| formula | system | functional | remark | result |
|---|---|---|---|---|
| SiCl4 precursor or reactant on an unpassivated β-Si3N4(10-10) surface | coverage 0.76 per nm², intact | r²SCAN+rVV10 | at best metastable, as a reacted form is lower in r2SCAN+rVV10 | surface deformation energy 0.25 eV; adsorbate preparation energy 0.19 eV; interaction term of the adsorption energy, with adsorbate and surface in their deformed geometries -1.24 eV; dispersion component of the adsorption energy from the nonlocal correlation functional -0.35 eV; change in vibrational zero-point energy (ZPE) due to adsorption 0.02 eV; harmonic wavenumber of the highest-frequency adsorbate mode 671 1/cm |
| H2O2 on Si(111) terminated by one CH3 group per surface Si atom | coverage 0.87 per nm², intact | r²SCAN+rVV10 | at best metastable, as a reacted form is lower in r2SCAN+rVV10 | surface deformation energy 0.01 eV; adsorbate preparation energy 0.00 eV; interaction term of the adsorption energy, with adsorbate and surface in their deformed geometries -0.22 eV; dispersion component of the adsorption energy from the nonlocal correlation functional -0.09 eV; change in vibrational zero-point energy (ZPE) due to adsorption 0.03 eV; harmonic wavenumber of the highest-frequency adsorbate mode 3745 1/cm |
| HCOOH adsorbed on hydroxylated wurtzite ZnO(10-10), with 3.0 terminal OH, 3.0 bridging OH and 3.0 H2O per nm² | coverage 0.75 per nm², intact | r²SCAN+rVV10 | at best metastable, as a reacted form is lower in r2SCAN+rVV10 | surface deformation energy 0.51 eV; adsorbate preparation energy 0.24 eV; interaction term of the adsorption energy, with adsorbate and surface in their deformed geometries -1.59 eV; dispersion component of the adsorption energy from the nonlocal correlation functional -0.17 eV; change in vibrational zero-point energy (ZPE) due to adsorption 0.02 eV; harmonic wavenumber of the highest-frequency adsorbate mode 3020 1/cm |
| tricarbonyl(1,3-cyclohexadiene)ruthenium adsorbed on amorphous SiO2 with 4.1 OH per nm² | coverage 0.69 per nm², intact | r²SCAN+rVV10 | one small patch, and a learned potential made the glass; the surface is metastable, as it has a lower form | surface deformation energy 0.16 eV; adsorbate preparation energy 0.06 eV; interaction term of the adsorption energy, with adsorbate and surface in their deformed geometries -1.17 eV; dispersion component of the adsorption energy from the nonlocal correlation functional -0.65 eV |
| fluorinated m-HfO2(-111) (18.3 F/nm²) with adsorbed N2H4 | coverage 0.76 per nm², intact | r²SCAN+rVV10 | the surface is metastable, as it has a lower form; a bond of the surface opens | surface deformation energy 0.95 eV; adsorbate preparation energy 0.23 eV; interaction term of the adsorption energy, with adsorbate and surface in their deformed geometries -2.88 eV; dispersion component of the adsorption energy from the nonlocal correlation functional -0.28 eV; change in vibrational zero-point energy (ZPE) due to adsorption 0.14 eV; harmonic wavenumber of the highest-frequency adsorbate mode 3538 1/cm |
| AlMe2(OiPr) adsorbed on bare Mo(110) | coverage 0.89 per nm², intact | r²SCAN+rVV10 | at best metastable, as a reacted form is lower in r2SCAN+rVV10 | surface deformation energy 0.35 eV; adsorbate preparation energy 1.68 eV; interaction term of the adsorption energy, with adsorbate and surface in their deformed geometries -4.86 eV; dispersion component of the adsorption energy from the nonlocal correlation functional -0.73 eV |
| SiMe3Cl adsorbed on θ-TaN(0001), with a full layer of NH in the places of the next N | coverage 1.12 per nm², intact | r²SCAN+rVV10 | an idealized termination | surface deformation energy 0.02 eV; adsorbate preparation energy 0.00 eV; interaction term of the adsorption energy, with adsorbate and surface in their deformed geometries -0.50 eV; dispersion component of the adsorption energy from the nonlocal correlation functional -0.36 eV |
| SiHMe3 adsorbed on bare α-Al2O3(0001) | coverage 0.73 per nm², intact | r²SCAN+rVV10 | at best metastable, as a reacted form is lower in r2SCAN+rVV10 | surface deformation energy 0.19 eV; adsorbate preparation energy 0.10 eV; interaction term of the adsorption energy, with adsorbate and surface in their deformed geometries -1.27 eV; dispersion component of the adsorption energy from the nonlocal correlation functional -0.30 eV |
| RuCp2 adsorbed on bare rutile TiO2(110) | coverage 0.87 per nm², intact | r²SCAN+rVV10 | - | surface deformation energy 0.09 eV; adsorbate preparation energy 0.02 eV; interaction term of the adsorption energy, with adsorbate and surface in their deformed geometries -0.99 eV; dispersion component of the adsorption energy from the nonlocal correlation functional -0.50 eV |
| WF6 on GaN(0001) with 75% of top Ga sites capped by OH and 25% by H2O | coverage 0.95 per nm², intact | r²SCAN+rVV10 | the slab has an unscreened polarization field; the surface is metastable, as it has a lower form; a bond of the surface opens | surface deformation energy 2.98 eV; adsorbate preparation energy 3.60 eV; interaction term of the adsorption energy, with adsorbate and surface in their deformed geometries -8.30 eV; dispersion component of the adsorption energy from the nonlocal correlation functional -0.42 eV |
| MeOH adsorbed on bare NiSi(010), in the setting Pnma, whose b is the shortest axis | coverage 0.89 per nm², intact | r²SCAN+rVV10 | the thin slab distorts; the surface is metastable, as it has a lower form | surface deformation energy 0.05 eV; adsorbate preparation energy 0.11 eV; interaction term of the adsorption energy, with adsorbate and surface in their deformed geometries -1.27 eV; dispersion component of the adsorption energy from the nonlocal correlation functional -0.22 eV; change in vibrational zero-point energy (ZPE) due to adsorption 0.03 eV; harmonic wavenumber of the highest-frequency adsorbate mode 3163 1/cm |
| Mo(CO)6 adsorbate on TiN(111) capped with a saturated NH layer in place of the next N layer | coverage 1.08 per nm², intact | r²SCAN+rVV10 | an idealized termination | surface deformation energy 0.01 eV; adsorbate preparation energy 0.02 eV; interaction term of the adsorption energy, with adsorbate and surface in their deformed geometries -0.47 eV; dispersion component of the adsorption energy from the nonlocal correlation functional -0.37 eV |